Compound	Space group	System	Functional	Remark	Result
amorphous InGaZnO4 (cooled at 3 K/ps)	-	O atom (neighbours Ga at 1.82 Å (which has 4 O), Zn at 2.03 Å (4 O), In at 2.10 Å (6 O)), defect-free, quenched sample 5, 1 eV broadening, energy scale calibrated to ZnO's measured peak	r2SCAN with a full core hole	not checked against measurements; a learned potential made the glass	σ$_{peak}$ (O K-edge absorption, 1st of 2 peaks) 1.09 Mb; O K-edge absorption cross section at the 2nd of 2 peaks 0.84 Mb
bare Rh(111)	-	ordered monolayer of the thiol C11H24OS (R-SH → RS* + ½ H2, R = 11-hydroxyundecyl)	r2SCAN+rVV10 on rev-vdW-DF2 geometries	this kind of calculation missed its lab check	packing density with the lowest energy per molecule among 4.02, 4.6 and 5.36 4.02 molecules/nm²
WSi2	I4/mmm	Cl trapped at a vacancy of Si, Cl next to 5 W and 5 Si, including the vacancy's formation, Cl taken from Cl2 gas, removed Si referred to the pure element	RPBE on rescaled r2SCAN geometries	not checked against measurements; vacancy energies converge slowly with the cell's size in this crystal	solution energy without ZPE correction 4.13 eV; dissolution energy with r2SCAN zero-point correction 4.16 eV
titanium-doped tetragonal-phase Hf$_{0.5}$Zr$_{0.5}$O$_2$ (P42/nmc), doping level 12.5% of cation sites	-	coherent with the (001) plane of the polar phase at +2% biaxial strain, in its own most stable orientation, one SQS supercell (Hf$_{14}$Zr$_{14}$Ti$_4$O$_{64}$)	PBEsol	the same calculation in r2SCAN+rVV10 missed its lab check; the tetragonal cell is distorted, and is tetragonal only on average	total energy difference with respect to the Pca2_1 ferroelectric film 1.0 meV per formula unit
In-Zn-O in the amorphous phase (In:Zn at. ratio 1:2)	-	Zn atom (bonded to 4 O; 3.33 Å from the defect) at an O vacancy (charge +2; the missing O was bonded to 2 In and 2 Zn; nearest metals In at 2.4 Å, In at 2.4 Å, Zn at 2.5 Å, Zn at 2.5 Å and Zn at 2.8 Å)	HSE06 on r2SCAN geometries	such values missed their lab check; a learned potential made the glass; includes a lasting rearrangement of the glass	⁶⁷Zn quadrupole coupling C_Q (eQV_zz/h) 16.0 MHz
Si(100)-(2×1):F with one F per dimer Si atom	-	one impact of a neutral 25 eV Cl atom, perpendicular incidence, target point 0.1 Å from the highest Si, line 0.59 Å from F lying 1.5 Å above the top and 0.10 Å from Si lying at the top, substrate at 0 K, depth zero at the host's highest atom and negative above it	r2SCAN molecular dynamics	one trajectory, not a mean	change in potential energy ΔU at t = 0.8 fs -0.12 eV; change in potential energy ΔU at t = 6.2 fs -0.07 eV; change in potential energy ΔU at t = 11.6 fs 0.66 eV; change in potential energy ΔU at t = 17.3 fs 5.26 eV; change in potential energy ΔU at t = 21 fs 8.14 eV; change in potential energy ΔU at t = 25.3 fs 5.27 eV
cubic Y2O3	Ia-3	interstitial H next to interstitial O, charge -1, C1 symmetry, local vibrational mode: the 2nd highest of 5, a bend or wag of H across its bond to O	r2SCAN	-	change in harmonic wavenumber upon deuteration at the defect's H site -488.8 cm⁻¹; ratio of harmonic wavenumbers before and after replacing the H atom in the defect with deuterium 1.409
HfAl$_2$O$_5$ (amorphous)	-	reaction Al-O + HCl → Al-Cl + H-O of one molecule with one Al-O bond, prior to gas exposure, at one typical 1.68 Å bond between the Al to be attacked (bound to 4 O) and the leaving O (bound to 2 Al, bond angle 139°)	r2SCAN+rVV10	a learned potential made the glass	Bader effective charge of the Al being attacked 2.49 e; Bader effective charge of the departing O atom -1.62 e
amorphous In-Ga oxide (In:Ga = 1:1)	-	O atom (bonded to 1 In and 2 Ga; 2.13 Å from the defect) at interstitial H (charge -1; as a hydroxyl; nearest metals Ga at 2.6 Å, In at 2.7 Å, In at 2.9 Å, In at 2.9 Å and Ga at 2.9 Å)	r2SCAN	not checked against measurements; a learned potential made the glass; metals trap two of the electrons, and in HSE06 such forms are almost never as stable as charge +1; without the cell's charged background, about 0.2 eV higher per unit of positive charge; with the core hole its sign may differ	initial-state ΔBE(O 1s) vs. the O mean in the defect-free film 0.09 eV; initial-state O 1s core-level shift (CLS) from the same atom's binding energy in the pristine structure 0.04 eV
O-vacancy defect near the SiO$_2$/Si(001) interface, structure 3	-	at a depth of 4.2 Å in amorphous SiO$_2$ from interface 1, 2-fold coordinated by Si	HISS	one site in one model; shallow levels aren't counted	stable charge state throughout the Si band gap 0.00 e
gaseous CuCp(CO)	-	name: carbonyl(cyclopentadienyl)copper	G0W0@ωB97X-D3(BJ)//ωB97X-D3(BJ)	not checked against measurements	electron binding energy of occupied level 13, numbered downward from the highest with degenerate levels taken together 22.2 eV; electron binding energy of occupied level 14, numbered downward from the highest with degenerate levels taken together 26.7 eV; electron binding energy of occupied level 15, numbered downward from the highest with degenerate levels taken together 35.7 eV
reaction Ru(CH3)Cp(CO)2* + O* → Ru(CH2)Cp(CO)2* + OH* on Ru(0001) precovered with 10.1 O per nm²	-	A = 1.59 nm²	rev-vdW-DF2	the barrier may be too high, as the path starts above the reactants' lowest state	d(C–H) at the transition state for the bond being cleaved 1.43 Å; H-O bond length in the transition state (forming bond) 1.26 Å; magnitude of the imaginary frequency at the transition state in the rigid-slab approximation 1474 cm⁻¹; net adsorbate charge at the transition state from Bader analysis -0.37 e; zero-point vibrational energy correction to the forward reaction barrier -0.17 eV